crystal; symmetry; system; functional; remark; result
rutile TiO2 with 1 In for Ti and 1 P for Ti in 8 formula units; -; lowest arrangement found, stress-free, space group Cm; PBEsol; not checked against measurements; "lowest zone-center optical phonon frequency of the 24-atom cell without LO-TO splitting 42 cm⁻¹; maximum optical phonon frequency at Γ (24-atom cell, LO–TO splitting neglected) 900 cm⁻¹"
gas-phase abstraction Pt(acac)2 + H → Pt(CH3C(O)CHC(CH2)O)(acac) + H2; -; acac: acetylacetonate; transition-state theory with Eckart tunneling on PBE0-D3(BJ)//ωB97X-D3(BJ); not checked against measurements; "log10 k at 100 °C (high-pressure limit, k in cm³ molecule⁻¹ s⁻¹) -12.2; log10 k at 200 °C (high-pressure limit, k in cm³ molecule⁻¹ s⁻¹) -11.8; log10 k at 300 °C (high-pressure limit, k in cm³ molecule⁻¹ s⁻¹) -11.5; log10 k at 400 °C (high-pressure limit, k in cm³ molecule⁻¹ s⁻¹) -11.2"
dehydrated a-SiO2 surface carrying free OH groups (1.4 per nm²) alongside strained, exposed Si atoms; -; Si atom (bonded to O and 3 C) of intact adsorbed SiMe3(OEt), coverage = 0.69/nm2; PBEsol ΔSCF on r2SCAN+rVV10 geometries; "its lab check passed, but had no case like this; one small patch, and a learned potential made the glass; the surface is metastable, as it has a lower form"; "Si 2p3/2 core-level binding energy (CLBE, from the surface's pre-adsorption vacuum level, aligned to one measured peak) 107.46 eV; Si 2p3/2 binding energy shift relative to the substrate peak -1.11 eV"
reaction of MoOCl4 with N2H4 to form MoO(NH2NH)Cl3 and HCl in the gas phase; -; -; ωB97M-V//ωB97X-D3(BJ); -; "κ_Eckart (highest TS, 100 °C) 1; κ_Eckart (highest TS, 200 °C) 1; κ_Eckart (highest TS, 300 °C) 1; κ_Eckart (highest TS, 400 °C) 1"
the reaction CHCCHCO* → CCCHCO* + H* on Ru(10-11); -; -; optB88-vdW//rev-vdW-DF2; the same calculation in rev-vdW-DF2 missed its lab check; "E_TS − E_IS, with the adsorbed reactant as initial state 0.99 eV; transition-state energy referenced to the vapor-phase reactant -3.99 eV"
a Si dangling bond (backed by three O) near the interface of SiO2 on Si(001); -; 3.1 Å into the amorphous SiO2 from interface 1; HSE06; "one site in one model; this method missed its lab check"; +1/0 trap level above the silicon valence band edge 0.26 eV
amorphous SiO2 with one OH group to six Si (modelled as Si36O75H6); -; reaction Si-O + HF → Si-F + H-O of one molecule with one Si-O bond, at one 1.61 Å bond picked as typical, with the attacked Si bonded to 4 O, and the leaving O to 2 Si at an angle of 156° to the bond, with the molecule beside it, before it reacts; r2SCAN+rVV10; the glass is a bond-switching model; "net charge on the attacked Si by Bader partitioning 3.27 e; atoms-in-molecules (AIM) net charge of the leaving oxygen -1.62 e; Bader charge q of the F from the incoming molecule -0.80 e; Bader effective charge of the H atom that undergoes transfer 0.77 e"
gas-phase negative ion formation via e⁻ + MoSF4 → MoF4 + S⁻; -; -; r2SCAN-D4//ωB97X-D3(BJ); not checked against measurements; thermodynamic threshold (T = 0 K) 2.12 eV
InGaZnO4 with an amorphous structure; -; "H atom (of a hydroxyl; nearest O at 0.973 and 1.95 Å; its O has Zn at 2.02 Å (which has 5 O), Zn at 2.06 Å (5 O), In at 2.22 Å (6 O)) at interstitial H (charge -1; as a hydroxyl; nearest metals Zn at 2.4 Å, Zn at 2.5 Å, Ga at 2.5 Å, Ga at 2.5 Å and In at 2.8 Å)"; r²SCAN; "such values missed their lab check, which had only other elements; a learned potential made the glass; metals trap two of the electrons, and in HSE06 such forms are almost never as stable as charge +1"; "C_Q(²H) 0.264 MHz; EFG asymmetry parameter η 0.04"
gaseous W(N2); -; name: (dinitrogen)tungsten; ωB97X-D3(BJ); a ground state's spin is unsure; distance from the tungsten centre to a ligand nitrogen atom 1.983 angstrom
the reaction (EtCp)* + O* → cyclo[C(CHCH3)CHCHCHCH]* + OH* on Ni(111); -; -; rev-vdW-DF2; "this method missed its lab check; the barrier may be too low, as DFT didn't follow the whole path"; E_TS − E_IS, with the reactants adsorbed separately as the initial state 0.98 eV
gas-phase dissociative electron attachment e⁻ + Rh(hfac)(cod) → Rh(cod) + hfac⁻; -; cod: 1,5-cyclooctadiene, hfac: hexafluoroacetylacetonato; PBE0-D3(BJ)//ωB97X-D3(BJ); not checked against measurements; thermodynamic threshold (T = 0 K) 0.67 eV
cobalt disilicide; #225; Pt(Si) center; RPBE; not checked against measurements; "formation energy relative to the most stable Pt site in the extreme Co-rich limit, where a native defect has zero formation energy 1.20 eV; formation energy relative to the most stable Pt site in the extreme Si-rich limit, where a native defect has zero formation energy 2.55 eV; formation energy relative to the most stable Pt site, at the midpoint of the chemical potential range 1.87 eV"
amorphous In-Ga-Zn oxide (In:Ga:Zn = 1:3:6); -; "O atom (bonded to 1 Ga and 3 Zn; 3.28 Å from the defect) at interstitial H (charge -1; as a hydroxyl; nearest metals Zn at 2.4 Å, Zn at 2.5 Å, Ga at 2.8 Å, Ga at 2.9 Å and Zn at 2.9 Å)"; r²SCAN; "such values missed their lab check; a learned potential made the glass; it may ionize in a larger cell; metals trap two of the electrons, and in HSE06 such forms are almost never as stable as charge +1"; "¹⁷O C_Q 2.51 MHz; EFG asymmetry parameter η 0.87"
zinc-blende indium(III) arsenide; #216; N(As) center, zero net charge; PBEsol (partly with r2SCAN force constants) + T-matrix and Boltzmann transport; "the same calculation in r2SCAN missed its lab check; the host's gap nearly or wholly closes in this functional"; "defect concentration for a 10% reduction in lattice thermal conductivity at 300 K 2.7e+19 cm^-3; defect concentration for a 50% reduction in lattice thermal conductivity at 300 K 5.6e+20 cm^-3"
CHNH2_ads → NH2_ads + CH_ads on Mo2N(001) (β phase, Mo/N surface termination); -; -; r2SCAN+rVV10//rev-vdW-DF2; the same calculation in rev-vdW-DF2 missed its lab check; E_TS − E_IS, with the adsorbed reactant as initial state 0.54 eV
In-Ga-Zn oxide (amorphous, 1:2:1 metal atomic ratio); -; O atom (bonded to 1 In, 1 Ga and 1 Zn at 1.79 to 2.05 Å), quenched sample no. 4, free of defects; r²SCAN; "such values missed their lab check; a learned potential made the glass"; "¹⁷O C_Q 5.02 MHz; EFG asymmetry parameter η 0.24"
reaction MoI(g) + e⁻ → Mo⁺(g) + I⁻(g) + e⁻; -; -; CCSD(T)//ωB97X-D3(BJ); not checked against measurements; thermodynamic threshold (T = 0 K) 6.67 eV
unsupported (11-20) nanosheet of 10 cation layers taken from the wurtzite polymorph of GaN (P6_3mc); -; H2O adsorbed on both faces, 3 per 29 Å² on each; r2SCAN on r2SCAN+rVV10 geometries; the same calculation in r2SCAN+rVV10 missed its lab check; "surface energy γ (mean of both faces, relative to the crystal and free H2O at 0 K) -1.17 J/m²; ΔE_ads per H2O vs. the bare slab (exothermic if negative) -1.866 eV"
the gas-phase addition MoO2Cl2 + H2O → MoO(OH)2Cl2; -; -; transition-state theory with Eckart tunneling on ωB97M-V//ωB97X-D3(BJ); "not checked against measurements; may be far slower at low pressure"; "log10 k at 100 °C (high-pressure limit, k in cm³ molecule⁻¹ s⁻¹) -24.3; log10 k at 200 °C (high-pressure limit, k in cm³ molecule⁻¹ s⁻¹) -22.2; log10 k at 300 °C (high-pressure limit, k in cm³ molecule⁻¹ s⁻¹) -20.7; log10 k at 400 °C (high-pressure limit, k in cm³ molecule⁻¹ s⁻¹) -19.6"
a Si dangling bond (backed by two Si and one O) near the interface of HfO2 on Si(001); -; 0.4 Å into the Si from interface 1, the upper (001) face of Si against HfO2, total charge 0, reaction: Si• + H2O → Si-OH + H; RPBE; "one path at one site in one model; the released atom ends up bonded, not free; not checked against measurements"; "E_TS − E_IS 1.10 eV; backward barrier 1.47 eV; ΔE_rxn -0.37 eV"
single Se vacancy in a freestanding 1T-PtSe2 monolayer; -; -; r2SCAN+rVV10; such values missed their lab check; "ε(+/0) − E_v 0.07 eV; E_c − ε(+/0) 1.50 eV; absolute (+1/0) transition level (vacuum level = 0) -5.88 eV; ε(0/-) − E_v 1.47 eV; E_c − ε(0/-) 0.10 eV; absolute (0/-1) transition level (vacuum level = 0) -4.48 eV"
alpha-AlF3; R-3c; O on F's site, with the pure elements as reservoirs; r2SCAN with HSE06 band edges; not checked against measurements; "energy of defect formation with the Fermi level at the gap centre 3.76 eV; thermodynamically stable charge state at E_F = E_VBM + E_g/2 -1 e"
gas-phase dissociation InCl2(NEt2)⁻ → InCl2 + NEt2⁻; -; -; ωB97M-V//ωB97X-D3(BJ); not checked against measurements; dissociation energy at 0 K 3.50 eV